Computed values

monoclinic lead indium chloride (Pb3In2Cl8) (C2/m, monoclinic) / r²SCAN+rVV10 / electron mass within layers 0.57 m_e / electron density of states mass 0.54 m_e / effective density of conduction states at 300 K 1e+19 per cm³ / distance to the next conduction band 0.34 eV / hole mass 0.81 m_e / hole mass within layers 0.97 m_e
tetragonal CeHfGe2O8 (I-4m2, tetragonal) / r2SCAN meta-GGA / electrons per atom (filled shells, Ge 4s) 0.5 / band centre from the valence band top (filled shells, Ge 4s) -6.67 eV / electrons per atom (filled shells, Ge 4p) 0.9 / band centre from the valence band top (filled shells, Ge 4p) -3.72 eV / electrons per atom (filled shells, O 2p) 4.9 / band centre from the valence band top (filled shells, O 2p) -2.04 eV